Computed values

r2SCAN run on hexagonal Al3AgLa3Ge2 in P-62m, no. 189 finished: DOS(E_F) = 0.46 per eV per atom